Simulation summary

Within DFT (r2SCAN), BeIn<sub>5</sub>O<sub>8</sub> (F-43m, no. 216) is found to have a mass density of 6.636 g/cm³, an average nearest-neighbor distance of 2.021 Å, an a of 8.929 Å and an average Be-site bond length (4 nearest neighbors) of 1.829 Å. YZr<sub>2</sub>Co<sub>4</sub>Zn (R-3m, no. 166) was studied in DFT (r2SCAN), where its mass density equals 7.566 g/cm³, its average nearest-neighbor distance equals 2.604 Å, its a equals 4.439 Å, its unit cell dimension c equals 22.09 Å and its average Co-site bond length (14 nearest neighbors) equals 2.916 Å. Within hybrid DFT (HSE06), BAl3P4 (Amm2) is found to have a mass density of 2.470 g/cm³, an average nearest-neighbor distance of 2.180 Å, an a of 3.685 Å, a cell length b of 7.431 Å, a unit cell dimension c of 10.59 Å and an average B-site bond length (4 nearest neighbors) of 2.109 Å. MnHgBr2 (C2/m) was studied in DFT (PBEsol), where its mass density equals 6.063 g/cm³, its average nearest-neighbor distance equals 2.914 Å, its a equals 18.94 Å, its cell length b equals 3.740 Å, its unit cell dimension c equals 6.464 Å and its conventional unit cell angle β equals 96.55 degrees. fluorite-type AuIn<sub>2</sub> ((110) in-plane biaxial strain of -1.5%) was studied in DFT (r2SCAN), where its mass density equals 10.08 g/cm³, its average nearest-neighbor distance equals 2.822 Å, its minimum first-shell coordination distance d<sub>min</sub> of In equals 2.822 Å, its longest In–neighbour distance in the first coordination sphere equals 2.852 Å and its lattice strain Δd/d<sub>0</sub> of the (110) planes equals 1.884 %. Experimentally, unstrained AuIn2 (Fm-3m) has a density of 10.3 g/cm³. B1 indium nitride was studied in DFT (r2SCAN), where its mass density equals 8.482 g/cm³, its average nearest-neighbor distance equals 2.328 Å, its a equals 4.655 Å and its average N-site bond length (6 nearest neighbors) equals 2.328 Å. Experiment gives InN (wurtzite, P63mc) a density of 6.88 g/cm³ (300 K). Within DFT (PBEsol), AgFe<sub>2</sub>GaTe<sub>4</sub> (C2, no. 5) is found to have a mass density of 6.031 g/cm³ and an average nearest-neighbor distance of 2.575 Å. Within DFT (PBEsol), Au6CeSi2 (P4/mmm) is found to have a mass density of 14.30 g/cm³, an average nearest-neighbor distance of 2.622 Å, an a of 4.232 Å, a unit cell dimension c of 8.934 Å and an average Ce-site bond length (16 nearest neighbors) of 3.228 Å.